DFT results

HISS predicts that Hf6InGaN (space group P3m1) has a density of states within about 0.2 eV of the Fermi level of 0.618 states/eV per atom.
MVS predicts that orthorhombic Al3Ag3Zr2Sc (space group Amm2, no. 38) has a density of states within about 0.2 eV of the Fermi level of 0.487 states/eV per atom.
LDA gives L12 Pt3Ti (space group Pm-3m, no. 221) (remark: doubtful) a density of states within about 0.2 eV of the Fermi level of 0.484 states/eV per atom.
GGA-PBEsol gives hexagonal Sn4Pd2Sc3 (space group P-6, no. 174) a density of states within about 0.2 eV of the Fermi level of 0.745 states/eV per atom.
GGA-PBEsol predicts that tetragonal Ni4Y2MgSi3 (space group P-4m2, no. 115) has a density of states within about 0.2 eV of the Fermi level of 0.656 states/eV per atom.
MS-B86bl gives MoTe2F (space group R-3m) a density of states within about 0.2 eV of the Fermi level of 0.577 states/eV per atom and a mean Fermi velocity of 3.844 10⁵ m/s.
r²SCAN gives tetragonal VNb8 (space group I4/mmm, no. 139) (uniaxial strain ∥ [001]: -2.4%) a density of states within about 0.2 eV of the Fermi level of 1.405 states/eV per atom, an energy relative to the unstrained cell of 4.698 meV/atom and a uniaxial stress, positive in tension of -3.524 GPa.
HSE06 gives cubic Cu7Nb (space group Fm-3m, no. 225) (with the lattice vectors of CrCu7) a density of states within about 0.2 eV of the Fermi level of 0.796 states/eV per atom.
WC predicts that Rh2Pd3 (space group R-3m) has a density of states within about 0.2 eV of the Fermi level of 1.710 states/eV per atom.
HSE06 gives monoclinic Cu5Ag3 (space group P2/m, no. 10) (+3% (001) biaxial strain) (remark: doubtful: the k-mesh, or the interpolation on it, may be too coarse) a density of states within about 0.2 eV of the Fermi level of 0.222 states/eV per atom.
PBEsol+SOC predicts that tetragonal BiNiPt6 (space group P4/mmm, no. 123) has a density of states within about 0.2 eV of the Fermi level of 1.296 states/eV per atom, a largest spin moment on one atom of 0.709 μB and a largest orbital moment on one atom, in size of 0.044 μB.
GGA-PBEsol predicts that Al2B2P3As (space group P3m1) (remark: doubtful) has a density of states within about 0.2 eV of the Fermi level of 0.085 states/eV per atom.
WC gives orthorhombic Cu5Ru (space group Cmmm, no. 65) (under an applied pressure of 5 GPa) a density of states within about 0.2 eV of the Fermi level of 0.803 states/eV per atom.
GGA-PBEsol predicts that rhombohedral YGdP2 (space group R-3m, no. 166) (+2.4% (0001) biaxial strain) has a density of states within about 0.2 eV of the Fermi level of 0.115 states/eV per atom, a spin polarisation near the Fermi level of 19.04 %, a largest spin moment on one atom of 6.791 μB, an energy relative to the unstrained cell of 12.00 meV/atom and a mean in-plane stress, positive in tension of 3.578 GPa.
LDA predicts that orthorhombic AuRh3 (space group Cmmm, no. 65) (with the lattice vectors of Pt3Au) has a density of states within about 0.2 eV of the Fermi level of 1.844 states/eV per atom and a mean Fermi velocity of 2.897 10⁵ m/s.
HSE12 gives Re3Ir (space group Pm-3m) (-2% biaxial strain in the (001) plane) a density of states within about 0.2 eV of the Fermi level of 0.438 states/eV per atom and a mean Fermi velocity of 8.845 10⁵ m/s.
AM05 gives tetragonal Ni4PtFeMn4 (space group P4/m, no. 83) a density of states within about 0.2 eV of the Fermi level of 0.806 states/eV per atom, a spin polarisation near the Fermi level of -47.67 % and a largest spin moment on one atom of 3.506 μB.
r²SCAN gives tetragonal Bi2NiSc (space group P4/nmm, no. 129) (with the lattice vectors of GdNiBi2) a density of states within about 0.2 eV of the Fermi level of 0.595 states/eV per atom.
SCAN+rVV10 predicts that rhombohedral Ru4Ti3Mg (space group R-3m, no. 166) (-1% (0001) biaxial strain) has a density of states within about 0.2 eV of the Fermi level of 0.681 states/eV per atom.
r2SCAN+rVV10 predicts that tetragonal WAsBi (space group I4/mmm, no. 139) (with the lattice vectors of WSbBi) has a density of states within about 0.2 eV of the Fermi level of 0.660 states/eV per atom.
HISS predicts that monoclinic NiPdGe2 (space group P21/m, no. 11) has a density of states within about 0.2 eV of the Fermi level of 0.253 states/eV per atom.
HLE17 predicts that cubic CoAu7 (space group Fm-3m, no. 225) (remark: not the ground state) has a density of states within about 0.2 eV of the Fermi level of 1.214 states/eV per atom, a spin polarisation near the Fermi level of -78.99 % and a largest spin moment on one atom of 1.871 μB.
r²SCAN gives MgVCo4Ga2 (space group P4/mmm) a density of states within about 0.2 eV of the Fermi level of 0.590 states/eV per atom, a spin polarisation near the Fermi level of 54.67 % and a largest spin moment on one atom of 0.562 μB.
HSE06 predicts that orthorhombic WTa3 (space group Immm, no. 71) (+1.8% shear, axes [100] and [010]) has a density of states within about 0.2 eV of the Fermi level of 0.739 states/eV per atom, a mean Fermi velocity of 5.779 10⁵ m/s, an energy relative to the unstrained cell of 1.134 meV/atom and a shear stress of 1.188 GPa.
GGA-PBEsol gives orthorhombic Pb2CSn (space group Ama2, no. 40) (+0.5% (001) biaxial strain) a density of states within about 0.2 eV of the Fermi level of 0.343 states/eV per atom, an energy relative to the unstrained cell of 0.268 meV/atom and a mean in-plane stress, positive in tension of 0.527 GPa.
vdW-DF2 predicts that monoclinic Ni2Pt5Co2Pd (space group P2/m, no. 10) (uniaxial strain ∥ [100]: +1%) has a density of states within about 0.2 eV of the Fermi level of 1.218 states/eV per atom, a spin polarisation near the Fermi level of -46.23 % and a largest spin moment on one atom of 1.820 μB.
LDA predicts that trigonal Re3S5Se (space group P3m1, no. 156) has a density of states within about 0.2 eV of the Fermi level of 0.982 states/eV per atom.
GGA-PBEsol gives trigonal InTaNbC (space group P-3m1, no. 164) a density of states within about 0.2 eV of the Fermi level of 0.417 states/eV per atom, a shear modulus (Hill average) of 109.9 GPa, a Young's modulus (Hill average) of 274.3 GPa, an elastic constant C11 of 322.5 GPa, an elastic constant C12 of 89.62 GPa and an elastic constant C13 of 126.1 GPa.
LDA gives tetragonal Pt3MnY2Si4 (space group P-4m2, no. 115) a density of states within about 0.2 eV of the Fermi level of 0.483 states/eV per atom.
rev-vdW-DF2 predicts that monoclinic PbPdS4 (space group P2/m, no. 10) has a density of states within about 0.2 eV of the Fermi level of 0.350 states/eV per atom.
HSE06 gives tetragonal RuMo5Ge2 (space group P-4m2, no. 115) a density of states within about 0.2 eV of the Fermi level of 0.487 states/eV per atom.
r²SCAN gives hexagonal Ru3YSi2 (space group P6/mmm, no. 191) (+2% (10-10) biaxial strain) a density of states within about 0.2 eV of the Fermi level of 0.903 states/eV per atom and a mean in-plane stress, positive in tension of 6.203 GPa.